Simulation summary

1. Si-I, C in an interstitial position neighboring Au at a substitutional site, charge -2, spin 1/2, about Cs symmetry, nucleus: Si with 1 C at 1.81 Å and 3 Si at 2.34 to 2.42 Å, 1.81 Å from the atom with the most spin: DFT-HSE06 Voronoi atomic spin population ρ 0.008 electrons, integrated s spin density inside the atomic PAW sphere -0.003 electrons, PAW-sphere p spin population of the atom -0.011 electrons, integrated d spin density inside the atomic PAW sphere 0.011 electrons
2. amorphous In-Ga-Zn-O (In:Ga:Zn = 3:2:1), O atom (bonded to 2 In, 1 Ga and 1 Zn; 3.39 Å from the defect) at an O vacancy holding two H (charge +2; as one H on metal and a hydroxyl; the missing O was bonded to 2 In and 1 Zn; nearest metals In at 1.9 Å, Zn at 2.3 Å, In at 2.6 Å, Ga at 2.9 Å and Ga at 3.3 Å): DFT-r2SCAN (remark: such values missed their lab check; a learned potential made the glass) ¹⁷O quadrupolar coupling constant C_Q -1.41 MHz, quadrupolar asymmetry parameter η_Q 0.58
3. hexagonal La2O3, native O interstitial neighboring H in an interstitial position, charge 0, spin 1/2, about Cs symmetry, nucleus: O with 4 La at 2.35 to 2.50 Å, 2.7 Å from the atom with the most spin: DFT-HSE06 (remark: this charge is never the stable one) ¹⁷O principal hyperfine coupling constant (smallest in magnitude) 0.28 MHz, ¹⁷O principal hyperfine coupling constant (middle by magnitude) 0.61 MHz, ¹⁷O principal hyperfine coupling constant (largest in magnitude) -8.14 MHz, core-polarisation term of the isotropic ¹⁷O HFCC 2.22 MHz
4. vitreous SiO2, one Cl2 molecule, at one supercell's bottleneck, ringed by 7 Si and 7 O atoms and centred 2.2 Å from the nearest atom of the empty host, with a closest Cl–O contact of 2.79 Å: transition-state theory on r2SCAN+rVV10 (remark: not checked against measurements; a learned potential made the glass; uncertain by an order of magnitude or more; a real film may be far more permeable) log10(P in mol/m/s/Pa) for the given cell, dilute-gas regime, 200 °C -32.7, log10(P in mol/m/s/Pa) for the given cell, dilute-gas regime, 400 °C -27.8, log10(P in mol/m/s/Pa) for the given cell, dilute-gas regime, 900 °C -22.7
5. clean TiN(100), reaction MoCl5 → MoCl4* + Cl* at a full inhibitor layer of acetic acid (bound by AcOH → C2H3O2* + ½ H2; 5.6 per nm²), 10 Pa gas pressure, 1.78 nm² cell: transition-state theory on optB88-vdW//r2SCAN+rVV10 (remark: not checked against measurements; each molecule is taken to wait as the bound ion; from a constrained structure, not a true saddle; the adsorbed precursor is ionized, so this holds only at about one per cell; with estimated vibrations) log10 of the forward rate constant from the adsorbed state (s⁻¹) at 400 °C -6.9
6. Cl-terminated Ge(111) (one Cl per surface Ge atom), etch step (*Ge)3GeCl + MeOH(g) → (*Ge)3Ge(OCH3) + HCl(g) (MeOH replacing Cl), simulation box with 1.25 nm² in-plane area: HSE06-D3(BJ)//r2SCAN+rVV10 (remark: not checked against measurements) adsorption energy E_ads before reaction (negative = exothermic) -0.19 eV, energy of the separated products relative to the separated reactants 0.51 eV, reaction energy before product desorption (relative to isolated reactants) 0.32 eV, desorption energy of the gas-phase product 0.19 eV
7. cubic Cu (space group No. 225), C in an interstitial position: DFT-r2SCAN (remark: not checked against measurements) formation energy relative to the most stable C site 0.00 eV
8. Mn-doped (10-13)[1-210] symmetric tilt GB in hcp Ru, lowest-energy site, one solute atom per 0.67 nm²: DFT-r2SCAN r_min(Mn–Ru) measured from the solute 2.50 Å, Bader charge of the manganese solute 0.70 e, local magnetic moment of the Mn solute from Hirshfeld analysis 3.23 Bohr magnetons, Voronoi cell volume of the Mn solute 14.0 Å3
9. clean Mo(110), reaction HfCl4 → HfCl4* (between the inhibitors) at a full inhibitor layer of trimethoxy(propyl)silane (bound by Si(nPr)(OMe)3 → SiC5H13O2* + CH2O* + ½ H2; 2.0 per nm²), less one molecule per cell,, 1.54 nm² of surface per supercell: r2SCAN+rVV10 (remark: not checked against measurements) final-state energy with products adsorbed, relative to reactants at infinite separation -3.06 eV
10. amorphous-phase InGaZnO4, O atom (of a hydroxyl; neighbours Ga at 1.89 Å (which has 4 O), Zn at 2.03 Å (4 O); H at 0.984 Å; 0.98 Å from the defect) at interstitial H (charge +1; as a hydroxyl; nearest metals Ga at 2.3 Å, Ga at 2.4 Å, Zn at 2.6 Å, Zn at 2.6 Å and Ga at 2.9 Å), spectral broadening 1 eV, measured ZnO peak used as the energy calibration standard: LAK with a full core hole on r2SCAN geometries (remark: such values missed their lab check; a learned potential made the glass) onset energy of the oxygen K-edge NEXAFS spectrum at the 0.25 Mb level 533.82 eV, intensity-weighted mean energy of the O K-edge absorption (528–548 eV) 539.47 eV, X-ray absorption peak energy E_p (O K edge, 1st of 3 peaks) 536.7 eV, O K-edge absorption peak energy (2nd of 3 peaks) 538.6 eV, energy position of peak 3 of 3 in the O K-edge absorption spectrum 546.5 eV
11. SiO2 on (001) silicon (model 2), Si atom (bonded to 1 O at 1.62 Å, 1 H at 1.70 Å and 2 Si at 2.33 to 2.41 Å; bonded to the added H; 1.7 Å into the Si from the interface) at interstitial H (charge +1; 2.5 Å into the Si from the interface) in a stack: HSE06 ΔSCF (remark: atoms' shifts narrowly missed their lab check; one small model of the interface; the frozen core made Si's shifts 12% too large in test molecules) BE(Si 2p) − mean BE(Si 2p inside defect-free Si) 2.17 eV
12. reaction Ir(MeCp)(chd)* → Ir(MeCp)* + chd* on Ir(111), chd: 1,3-cyclohexadiene: r2SCAN+rVV10//rev-vdW-DF2 (remark: this method puts whole depositions too far uphill) ΔE_rxn (species adsorbed separately) -3.40 eV
13. Ir6 cluster adsorbed on monolayer WS2, lowest-energy structure found, unreacted with the surface: r2SCAN+rVV10 (remark: this method missed its lab check; rests on an intact structure that is metastable against reacting with the surface) energy to split into supported clusters of 4 and 2 atoms 4.81 eV
14. rutile SnO2 (space group P42/mnm), Mg on Sn's site, charge -2: DFT-r2SCAN Mg self-force constant along the softest principal axis 8.0 eV/Å², on-site force constant of Mg along the intermediate principal axis 9.3 eV/Å², on-site IFC of Mg (stiffest axis) 12.9 eV/Å²
15. isolated C⁰–I⁰ atom pair, lowest state identified, atoms colliding head-on, vs. initial relative kinetic energy: scalar-relativistic Hartree-Fock (remark: not checked against measurements) r_min(E = 1 eV) 1.678 Å, r_min(E = 3 eV) 1.577 Å, r_min(E = 10 eV) 1.398 Å, r_min(E = 30 eV) 1.187 Å, r_min(E = 100 eV) 0.909 Å, r_min(E = 300 eV) 0.659 Å
16. amorphous Al2O3 surface bearing 7.2 OH groups per nm², reaction O-H* + Hf(NMe2)4 → O-Hf(NMe2)3* + HNMe2 (Hf(NMe2)4 = tetrakis(dimethylamido)hafnium) at a full inhibitor layer of butylphosphonic acid (bound by BuPO3H2 + OH* → PC4H10O3* + H2O; 5.4 per nm²), 1.11 nm² of surface per supercell: optB88-vdW//r2SCAN+rVV10 (remark: not checked against measurements; from a constrained structure, not a true saddle; one patch of a glass that a learned potential made; the reference layer relaxed to a lower form; the slab has a lower form) transition-state energy relative to the separated reactants 14.09 eV, E_TS − E_IS, with the adsorbed state as initial state (IS) 15.03 eV
17. freestanding (100)-oriented HfO2 thin film 6 cation layers thick, cut from the ferroelectric orthorhombic Pca2_1 phase, polar axis: c, surface substitution: one O by 2 F, substitutions per face: 1, cell area: 25 Å²: r2SCAN+rVV10 (remark: not checked against measurements) interlayer spacing between cation layers 1 and 2 (numbered from the surface, averaged over both faces) 2.621 Å, interlayer spacing between cation layers 2 and 3 (numbered from the surface, averaged over both faces) 2.621 Å, interlayer spacing between cation layers 3 and 4 (numbered from the surface, averaged over both faces) 2.619 Å
18. gallium zinc oxide (amorphous, 1 Ga per 2 Zn), Zn atom (bonded to 4 O; 3.13 Å from the defect) at an O vacancy (charge +2; the missing O was bonded to 2 Ga and 2 Zn; nearest metals Zn at 1.6 Å, Zn at 2.1 Å, Ga at 2.4 Å, Ga at 2.9 Å and Zn at 3.1 Å): HSE06 on r2SCAN geometries (remark: such values missed their lab check; a learned potential made the glass; includes a lasting rearrangement of the glass) electric quadrupole interaction constant C_Q(⁶⁷Zn) -10.5 MHz
19. O-covered Al(111) at a coverage of 21.8 O atoms/nm², starting from the clean surface, reaction H2O(g) → O(surface) + H2(g), periodic surface cell, 0.83 nm² in area: RPBE//r2SCAN+rVV10 (remark: r2SCAN+rVV10 missed its lab check; a rebuilt layer, which a real surface needn't reach) mean reaction energy between zero coverage and this coverage -1.93 eV
20. the reaction CH3C* → CH2C* + H* on Si-terminated TaSi2(10-12): optB88-vdW//rev-vdW-DF2 (remark: the same calculation in rev-vdW-DF2 missed its lab check) activation energy from the adsorbed reactant 0.90 eV
21. SiC (space group P63mc), recoiling Si atom, 4H polytype, on one of the polytype's inequivalent sites, bonded to 4 C, 192-atom cell at 0 K, kicked along [0.83 -1 0.17 -0.06], 51° from pointing at a bonded neighbour, on a line that passes 0.6 Å from the C atom 3.6 Å ahead: r2SCAN molecular dynamics (remark: not checked against measurements) stored energy of the relaxed damage for a recoil energy of 51.4 eV 10.58 eV
22. gas-phase reaction AsEt2 → AsEt + Et: a collision-limit estimate on ωB97M-V//PBE0-D3(BJ) (remark: not checked against measurements) upper-bound log10 k(p→∞) at 200 °C, with k in s⁻¹ -6.6, upper-bound log10 k(p→∞) at 300 °C, with k in s⁻¹ -2.0, upper-bound log10 k(p→∞) at 400 °C, with k in s⁻¹ 1.3
23. third transition state in the aqueous cleavage of the Si-O bond of Si(OH)3-OGe(OH)3 (a cluster model of SiGe's oxide) by water (helped by H3PO4), 3 further explicit waters, etchant at 1 mol/L, associative path; at this point: H transfer: ωB97M-V/SMD//B3LYP-D4 WBI(Si–O_leaving) 0.43, intrinsic atomic orbital (IAO) charge on the Si center 1.88 e, charge of the departing O atom in the intrinsic atomic orbital basis -0.88 e
24. an isolated pair of neutral Ta and Tl atoms, lowest electronic state found, spin-unrestricted: scalar-relativistic r2SCAN 2M_S at R = 1.2 Å 4, 2M_S at R = 1.3 Å 4, 2M_S at R = 1.4 Å 4, 2M_S at R = 1.5 Å 4, 2M_S at R = 1.6 Å 4, 2M_S at R = 1.8 Å 4